| Crystal | Symmetry | Method | Result |
|---|---|---|---|
| orthorhombic BaY2CrN4 | Cmcm, #63 | r2SCAN | shortest Cr–N bond length 1.79 Å; shortest Y–N bond length 2.34 Å; shortest Ba–N bond length 2.92 Å |
| monoclinic Fr2AmO2F4 | C2/m, #12 | r2SCAN | shortest Am–O bond length 1.76 Å; shortest Am–F bond length 2.21 Å; shortest Fr–F bond length 3.13 Å |
| hexagonal CaZnSn | P63mc, #186 | r2SCAN | shortest Zn–Sn bond length 2.77 Å; shortest Ca–Zn bond length 3.04 Å |
| orthorhombic CeCu5Sn | Pnma, #62 | r2SCAN | nearest-neighbour Cu–Cu distance 2.49 Å; shortest Cu–Sn bond length 2.67 Å; shortest Ce–Cu bond length 2.89 Å |
| tetragonal Y5RuAu4 | P4/mmm, #123 | r2SCAN | shortest Y–Ru bond length 2.98 Å; shortest Y–Au bond length 3.08 Å |
| rhombohedral Yb6NpO12 | R-3, #148 | r2SCAN | shortest Np–O bond length 2.06 Å; shortest Yb–O bond length 2.17 Å |
| NbOsSb | F-43m | r2SCAN | shortest Nb–Os bond length 2.68 Å; shortest Os–Sb bond length 2.68 Å |
| tetragonal Sr3YIn4 | P4/mmm, #123 | r2SCAN | shortest Y–In bond length 3.27 Å; shortest Sr–In bond length 3.49 Å |
| orthorhombic Sr3LaCr2O8 | Amm2, #38 | r2SCAN+U | shortest Cr–O bond length 1.88 Å; shortest La–O bond length 2.38 Å; shortest Sr–O bond length 2.46 Å |
| monoclinic MgCd2NpO6 | P21/c, #14 | r2SCAN+U | shortest Np–O bond length 2.05 Å; shortest Mg–O bond length 2.08 Å; shortest Cd–O bond length 2.25 Å |
| BiAuF6 | P41212 | r2SCAN | shortest Au–F bond length 1.93 Å; shortest Bi–F bond length 2.20 Å |
| monoclinic La2BrCl5 | Pm, #6 | r2SCAN+rVV10 | shortest La–Cl bond length 2.92 Å; shortest La–Br bond length 3.08 Å |